Simulation summary

Within HSE06, Cl2F5K3 (P-3m1) is found to have a volume of 22.3 Å³ per atom.